First-principles data

| compound | symmetry | functional | softest optical mode frequency at q = 0 (negative if unstable) [cm^-1] |
|---|---|---|---|
| niobium carbide Nb2C | P-3m1 | DFT-PBEsol | 155.8 |